First-principles data

* InGaAl3Sb5 in Cm: PBEsol energy of formation -0.10 eV per atom
* Cd2GeSe4 in I-42m: r2SCAN energy of formation -0.57 eV per atom
* CoNiPtSi3 in Pm: PBEsol energy of formation -0.60 eV per atom
* K2Ni4Te3Se in Amm2: LDA (remark: doubtful: it includes the strain energy of another functional's geometry) energy of formation -0.44 eV per atom